Compound  Symmetry  Method  Remark  Result
Ca1 La2 N6 Ta2  #139  r2SCAN with spin–orbit coupling  The undoped crystal's own electrons and holes change the coefficient by 10 μV/K or more up to 10¹⁸ per cm³ at 300 K, up to 10¹⁹ at 600 K and up to 10²⁰ at 900 K, and the second set's often at heavier doping and lower temperature too. Those values, of which some even have their sign reversed, hang on the gap, and on giving electrons and holes the same relaxation time. r2SCAN usually makes a gap too narrow. HSE06 gives these bands a gap of 0.78 eV  undoped conductivity over relaxation time (a, 300 K) 0.023 ×10¹⁸ per Ω m s; undoped conductivity over relaxation time (a, 600 K) 0.79 ×10¹⁸ per Ω m s; undoped conductivity over relaxation time (a, 900 K) 3.1 ×10¹⁸ per Ω m s; undoped conductivity over relaxation time (c, 300 K) 4.1e-05 ×10¹⁸ per Ω m s; undoped conductivity over relaxation time (c, 600 K) 0.00097 ×10¹⁸ per Ω m s; undoped conductivity over relaxation time (c, 900 K) 0.010 ×10¹⁸ per Ω m s
Ba5 In4 S7 Te4  #44  r2SCAN with spin–orbit coupling  -  undoped conductivity over relaxation time (900 K) 0.00018 ×10¹⁸ per Ω m s